Formula; Space group; Theory; Theoretical density [g cm⁻³]; Energy relative to the most stable decomposition products [meV/atom]; E_coh [eV/atom]
K3MnO3; P21/c; r2SCAN; 2.92; -28; 3.76